When an O atom (bonded to 2 In and 2 Ga; 3.42 Å from the defect) at an O vacancy holding one H (charge -1; as H on metal; the missing O was bonded to 4 In; nearest metals In at 2.0 Å, In at 2.1 Å, In at 2.2 Å, In at 2.8 Å and Ga at 3.3 Å) in amorphous In-Ga-O with In:Ga = 1:2 is calculated with HSE06 on r2SCAN geometries (remark: such values missed their lab check; a learned potential made the glass; metals trap two of the electrons, and in HSE06 such forms are almost never as stable as charge +1), the ¹⁷O NMR quadrupolar coupling parameter C_Q is 3.32 MHz.

We ran HSE06 on r2SCAN geometries on an O atom (bonded to 1 In, 1 Ga and 1 Zn; 2.46 Å from the defect) at an O vacancy holding two H (charge +2; as one H on metal and a hydroxyl; the missing O was bonded to 2 In, 1 Ga and 1 Zn; nearest metals Ga at 1.9 Å, In at 2.2 Å, In at 2.6 Å, Zn at 2.6 Å and Zn at 3.5 Å) in amorphous InGaZnO4 of low density (4.75 g/cm³) (remark: such values missed their lab check; a learned potential made the glass) and found that its ¹⁷O NMR quadrupolar coupling parameter C_Q is 5.86 MHz.

When an O atom (bonded to 2 In and 2 Zn; 3.31 Å from the defect) at interstitial H (charge +1; as a hydroxyl; nearest metals In at 2.5 Å, In at 2.7 Å, In at 2.7 Å, Zn at 2.8 Å and Zn at 3.0 Å) in amorphous multicomponent oxide with In, Ga and Zn cations in a mole ratio of 5:1:6 is calculated with LAK on r2SCAN geometries (remark: such values missed their lab check; a learned potential made the glass; the sign means little, as η is near 1), the ¹⁷O NMR quadrupolar coupling parameter C_Q is -1.89 MHz.

When an O atom (bonded to 4 In at 2.05 to 2.44 Å) in amorphous In-Zn-O with In:Zn = 2:1 (defect-free, melt-quenched sample 2) is calculated with r2SCAN with semicore states (remark: such values missed their lab check; a learned potential made the glass), the ¹⁷O NMR quadrupolar coupling parameter C_Q is 1.45 MHz.

When an O atom (bonded to 1 In and 2 Ga; 2.37 Å from the defect) at an O vacancy (charge +2; the missing O was bonded to 1 In and 2 Ga; nearest metals In at 2.1 Å, Ga at 2.3 Å, Ga at 2.5 Å, Ga at 2.6 Å and Ga at 3.5 Å) in amorphous multicomponent oxide with In, Ga and Zn cations in a mole ratio of 2:3:1 is calculated with HSE06 on r2SCAN geometries (remark: such values missed their lab check; a learned potential made the glass), the ¹⁷O NMR quadrupolar coupling parameter C_Q is 5.92 MHz.

When an O atom (bonded to 3 Ga; 3.93 Å from the defect) at an O vacancy (charge +2; the missing O was bonded to 3 Ga; nearest metals Ga at 2.2 Å, Ga at 2.4 Å, Ga at 2.7 Å, Ga at 3.4 Å and Ga at 3.5 Å) in amorphous Ga₂O₃ is calculated with r²SCAN (remark: such values missed their lab check; a learned potential made the glass), the ¹⁷O NMR quadrupolar coupling parameter C_Q is 5.01 MHz and the EFG asymmetry parameter η is 0.76.

We ran HSE06 on r2SCAN geometries on an O atom (neighbours Zn at 1.90 Å (which has 4 O), Zn at 2.05 Å (4 O), In at 2.14 Å (6 O); 2.98 Å from the defect) at an O vacancy (charge +2; the missing O was bonded to 1 In, 1 Ga and 1 Zn; nearest metals Zn at 2.3 Å, Ga at 2.7 Å, In at 3.0 Å, In at 3.1 Å and Ga at 3.4 Å) in amorphous In-Ga-Zn oxide (In:Ga:Zn = 2:1:2) (remark: such values missed their lab check; a learned potential made the glass) and found that its ¹⁷O NMR quadrupolar coupling parameter C_Q is -3.29 MHz and its EFG asymmetry parameter η is 0.64.

When an O atom (bonded to 2 In, 1 Ga and 1 Zn; 3.96 Å from the defect) at interstitial H (charge +1; as a hydroxyl; nearest metals Ga at 2.3 Å, Zn at 2.4 Å, Zn at 2.5 Å, Zn at 2.6 Å and In at 3.1 Å) in amorphous multicomponent oxide with In, Ga and Zn cations in a mole ratio of 1:1:2 is calculated with LAK on r2SCAN geometries (remark: such values missed their lab check; a learned potential made the glass), the ¹⁷O NMR quadrupolar coupling parameter C_Q is 3.71 MHz.

We ran LAK on r2SCAN geometries on an O atom (bonded to 2 In and 2 Ga at 1.86 to 2.39 Å) in amorphous In-Ga-O with In:Ga = 2:1 (defect-free, melt-quenched sample 1) (remark: such values missed their lab check; a learned potential made the glass) and found that its ¹⁷O NMR quadrupolar coupling parameter C_Q is 3.29 MHz.

We ran r²SCAN on an O atom (bonded to 2 In and 2 Zn; 3.41 Å from the defect) at an O vacancy (charge +2; the missing O was bonded to 3 In and 1 Zn; nearest metals In at 2.0 Å, In at 2.2 Å, In at 2.6 Å, Zn at 2.8 Å and Zn at 2.9 Å) in amorphous In-Zn-O with In:Zn = 1:3 (remark: such values missed their lab check; a learned potential made the glass; includes a lasting rearrangement of the glass) and found that its ¹⁷O NMR quadrupolar coupling parameter C_Q is 3.47 MHz and its EFG asymmetry parameter η is 0.70.

We ran LAK on r2SCAN geometries on an O atom (bonded to 2 In and 2 Zn; 3.70 Å from the defect) at an O vacancy (charge 0; the missing O was bonded to 3 In; nearest metals In at 1.8 Å, In at 1.9 Å, In at 2.7 Å, Zn at 3.0 Å and Zn at 3.3 Å) in amorphous In-Zn-O with In:Zn = 1:1 (remark: such values missed their lab check; a learned potential made the glass) and found that its ¹⁷O NMR quadrupolar coupling parameter C_Q is -1.45 MHz.

When an O atom (bonded to 3 In and 1 Ga; 3.99 Å from the defect) at interstitial H (charge -1; as a hydroxyl; nearest metals Zn at 2.4 Å, Ga at 2.9 Å, In at 2.9 Å, In at 2.9 Å and In at 3.0 Å) in amorphous multicomponent oxide with In, Ga and Zn cations in a mole ratio of 2:1:1 is calculated with HSE06 on r2SCAN geometries (remark: such values missed their lab check; a learned potential made the glass; it may ionize in a larger cell; metals trap two of the electrons, and in HSE06 such forms are almost never as stable as charge +1; the sign means little, as η is near 1), the ¹⁷O NMR quadrupolar coupling parameter C_Q is 3.45 MHz.

We ran r²SCAN on an O atom (bonded to 1 In and 2 Ga; 2.78 Å from the defect) at interstitial H (charge +1; as a hydroxyl; nearest metals In at 2.4 Å, Ga at 2.5 Å, In at 2.6 Å, Ga at 3.0 Å and Ga at 3.4 Å) in amorphous In-Ga-O with In:Ga = 1:5 (remark: such values missed their lab check; a learned potential made the glass) and found that its ¹⁷O NMR quadrupolar coupling parameter C_Q is 4.62 MHz and its EFG asymmetry parameter η is 0.73.

When an O atom (bonded to 2 Ga and 1 Zn at 1.86 to 1.96 Å) (the lower in coupling of 2 such) in amorphous Ga-Zn-O with Ga:Zn = 1:1 (defect-free, melt-quenched sample 1) is calculated with LAK on r2SCAN geometries (remark: such values missed their lab check; a learned potential made the glass), the ¹⁷O NMR quadrupolar coupling parameter C_Q is 5.66 MHz.

We ran r²SCAN on an O atom (bonded to 1 In and 3 Zn at 1.98 to 2.18 Å) in amorphous multicomponent oxide with In, Ga and Zn cations in a mole ratio of 4:2:3 (defect-free, melt-quenched sample 1) (remark: such values missed their lab check; a learned potential made the glass) and found that its ¹⁷O NMR quadrupolar coupling parameter C_Q is -3.45 MHz and its EFG asymmetry parameter η is 0.32.

When an O atom (bonded to 1 In, 2 Ga and 1 Zn; 3.13 Å from the defect) at interstitial H (charge -1; as H on metal; nearest metals In at 1.9 Å, In at 2.0 Å, Zn at 2.5 Å, Ga at 2.7 Å and Zn at 3.1 Å) in amorphous multicomponent oxide with In, Ga and Zn cations in a mole ratio of 2:2:1 is calculated with r²SCAN (remark: such values missed their lab check; a learned potential made the glass; usually not the lowest form at this charge; includes a lasting rearrangement of the glass), the ¹⁷O NMR quadrupolar coupling parameter C_Q is -2.40 MHz and the EFG asymmetry parameter η is 0.38.

We ran LAK on r2SCAN geometries on an O atom (of a hydroxyl; neighbours Zn at 2.13 Å (which has 5 O), In at 2.20 Å (6 O), In at 2.28 Å (5 O); H at 1.003 Å; 1.0 Å from the defect) at interstitial H (charge +1; as a hydroxyl; nearest metals Zn at 2.4 Å, In at 2.6 Å, Ga at 2.6 Å, In at 2.7 Å and In at 2.8 Å) in amorphous multicomponent oxide with In, Ga and Zn cations in a mole ratio of 10:1:1 (remark: such values missed their lab check; a learned potential made the glass) and found that its ¹⁷O NMR quadrupolar coupling parameter C_Q is -3.99 MHz and its EFG asymmetry parameter η is 0.56.

We ran LAK on r2SCAN geometries on an O atom (bonded to 3 In and 1 Ga; to 3 In without the defect; 3.04 Å from the defect) at an O vacancy holding one H (charge -1; as H on metal; the missing O was bonded to 3 In and 1 Ga; nearest metals In at 2.1 Å, Ga at 2.2 Å, In at 2.5 Å, In at 2.7 Å and In at 3.7 Å) in amorphous In-Ga-O with In:Ga = 3:1 (remark: such values missed their lab check; a learned potential made the glass; it may ionize in a larger cell; metals trap two of the electrons, and in HSE06 such forms are almost never as stable as charge +1) and found that its ¹⁷O NMR quadrupolar coupling parameter C_Q is -2.68 MHz.

We ran HSE06 on r2SCAN geometries on an O atom (bonded to 2 In and 1 Ga; 3.82 Å from the defect) at an O vacancy holding one H (charge -1; as H on metal; the missing O was bonded to 2 In and 1 Zn; nearest metals In at 1.6 Å, In at 2.1 Å, In at 2.2 Å, Zn at 2.6 Å and Zn at 3.1 Å) in amorphous multicomponent oxide with In, Ga and Zn cations in a mole ratio of 3:1:1 (remark: such values missed their lab check; a learned potential made the glass; it may ionize in a larger cell; metals trap two of the electrons, and in HSE06 such forms are almost never as stable as charge +1) and found that its ¹⁷O NMR quadrupolar coupling parameter C_Q is 5.72 MHz.

We ran LAK on r2SCAN geometries on an O atom (bonded to 1 In and 2 Ga at 1.81 to 2.16 Å) in amorphous In-Ga-O with In:Ga = 1:1 (defect-free, melt-quenched sample 3) (remark: such values missed their lab check; a learned potential made the glass) and found that its ¹⁷O NMR quadrupolar coupling parameter C_Q is 3.81 MHz.

We ran r²SCAN on an O atom (bonded to 3 In; 3.62 Å from the defect) at an O vacancy holding one H (charge -1; as H on metal; the missing O was bonded to 3 In; nearest metals In at 1.8 Å, In at 1.9 Å, In at 2.2 Å, In at 3.5 Å and In at 3.5 Å) in amorphous In₂O₃ (remark: such values missed their lab check; a learned potential made the glass; it may ionize in a larger cell; metals trap two of the electrons, and in HSE06 such forms are almost never as stable as charge +1; the sign means little, as η is near 1) and found that its ¹⁷O NMR quadrupolar coupling parameter C_Q is 4.10 MHz and its EFG asymmetry parameter η is 0.97.

We ran LAK on r2SCAN geometries on an O atom (bonded to 2 In and 2 Ga; 3.50 Å from the defect) at an O vacancy (charge 0; the missing O was bonded to 2 In, 1 Ga and 1 Zn; nearest metals In at 1.9 Å, In at 2.2 Å, Ga at 2.4 Å, Zn at 3.0 Å and Zn at 3.4 Å) in amorphous multicomponent oxide with In, Ga and Zn cations in a mole ratio of 2:1:3 (remark: such values missed their lab check; a learned potential made the glass; includes a lasting rearrangement of the glass; the sign means little, as η is near 1) and found that its ¹⁷O NMR quadrupolar coupling parameter C_Q is 1.42 MHz.

When an O atom (bonded to 1 Ga and 2 Zn; 1.59 Å from the defect) at interstitial H (charge +1; as a hydroxyl; nearest metals Zn at 2.3 Å, Ga at 2.4 Å, Zn at 2.6 Å, Zn at 2.8 Å and Ga at 3.1 Å) in amorphous Ga-Zn-O with Ga:Zn = 2:1 is calculated with LAK on r2SCAN geometries (remark: such values missed their lab check; a learned potential made the glass), the ¹⁷O NMR quadrupolar coupling parameter C_Q is 3.28 MHz.

We ran r²SCAN on an O atom (bonded to 3 Zn; 3.23 Å from the defect) at an O vacancy (charge 0; the missing O was bonded to 1 Ga and 2 Zn; nearest metals Ga at 1.5 Å, Zn at 1.6 Å, Zn at 2.0 Å, Ga at 3.1 Å and Zn at 3.6 Å) in amorphous Ga-Zn oxide (Ga:Zn = 1:2) (remark: such values missed their lab check; a learned potential made the glass) and found that its ¹⁷O NMR quadrupolar coupling parameter C_Q is 3.65 MHz and its EFG asymmetry parameter η is 0.25.